wurtzite AlN with Zn on 16.7% of the cation sites and Zr on 16.7% of the cation sites, (0001) film at +3% biaxial strain, one quasi-random Al32Zn8Zr8N48 cell, lowest unconstrained path found for polarization reversal in 48 formula units / r²SCAN (remark: not checked against measurements) / polarisation switching barrier 56.1 meV per formula unit
MgZnO2(Pmc21):Cl_O 6.25%, 2.6×10²¹ cm⁻³, ordered alloy, periodic array of neutral dopants, site beside 2 Mg and 2 Zn, at the undoped r2SCAN lattice, site symmetry m, no spin-orbit coupling / r²SCAN (remark: not checked against measurements; another form is close in energy, and other methods may prefer it) / E_F − E_C (rigid-band approximation, undoped host at the same electron concentration) 1.563 eV / rigid-band density of states at the Fermi level of the undoped host at the same electron concentration 3.4e+21 per eV per cm³
zinc-blende SiGe, O in an interstitial position adjacent to a vacant Si site, alloy with ordered site occupancy, spin-only moment 1 μ_B at charge state -1, 0 μ_B at charge state -2 / HSE (remark: the same atoms are lower as another defect; such values missed their lab check) / E(q = -1, R_eq of q = -2) − E(q = -1, R_eq of q = -1) 0.15 eV / HR factor, q = -1, starting at the q = -2 geometry 10 / effective phonon energy ħΩ in charge state -1, along the -1/-2 configuration coordinate 15 meV / E(q = -2, R_eq of q = -1) − E(q = -2, R_eq of q = -2) 0.15 eV / HR factor, q = -2, starting at the q = -1 geometry 10 / effective phonon energy ħΩ in charge state -2, along the -1/-2 configuration coordinate 15 meV
amorphous In3GaZn2O8 capped with amorphous HfO2, O atom (bonded to 1 H at 0.97 Å, 2 Hf at 2.16 to 2.27 Å and 1 Zn at 2.19 Å; bonded to the added H; 1.0 Å into the amorphous HfO2 from the interface) at an O vacancy with added 2 H (charge +4; 0.7 Å into the amorphous HfO2 from the interface) in a stack / HSE (remark: one small model of the interface; includes a wider rearrangement of the stack; the passivant doesn't stay bonded at the defect) / ground-state intrinsic atomic orbital charge q_IAO of O -0.84 e
monoclinic Ga2O3, Hf at the Ga position adjacent to Be at the Ga position, charge +1, spin 1/2, on the Ga site with 4 O at a mean 1.84 Å and the Ga site with 6 O at a mean 2.00 Å, about C1 symmetry, nucleus: O with 1 Be at 1.87 Å and 2 Ga at 2.11 Å, with the most spin / PBEsol on HSE06 geometries / ¹⁷O isotropic hyperfine coupling constant -26.9 MHz / anisotropic ¹⁷O hyperfine coupling constant b (A∥ = a + 2b) -96.0 MHz / electric quadrupole interaction constant eQV_zz/h of O-17 -8.63 MHz / Voronoi spin population of the atom 0.663 electrons
amorphous oxide of In and Ga in the atomic ratio 2:1, In atom (bonded to 5 O at 2.05 to 2.34 Å), defect-free quenched configuration #3 / r²SCAN (remark: such values missed their lab check, which had only other elements; a learned potential made the glass) / ¹¹⁵In C_Q -260 MHz / electric-field-gradient (EFG) asymmetry η 0.79
zinc-blende GaAs, antisite Ga on the As sublattice adjacent to B at the Ga position, charge +1, spin 1/2, about Cs symmetry, nucleus: As with 1 B at 2.14 Å and 3 Ga at 2.47 to 2.49 Å, 3.47 Å from the atom with the most spin, mean of 2 alike / HSE (remark: probably depends on the cell's size; the isotropic part lacks core polarization; in a test radical the isotropic part was over 25% off the all-electron value) / ⁷⁵As isotropic hyperfine coupling constant a_iso 17.9 MHz / ⁷⁵As anisotropic HFCC (A∥ − A_iso)/2 4.11 MHz
amorphous In-Ga-Zn-O (In:Ga:Zn = 3:2:1), Ga atom (bonded to 5 O; 3.81 Å from the defect) at interstitial H (charge -1; as H on metal; nearest metals Zn at 1.7 Å, In at 1.8 Å, In at 2.6 Å, In at 3.3 Å and Ga at 3.7 Å) / HSE06 on r2SCAN geometries (remark: such values missed their lab check; a learned potential made the glass; usually not the lowest form at this charge; the sign means little, as η is near 1) / C_Q(⁷¹Ga) -12.8 MHz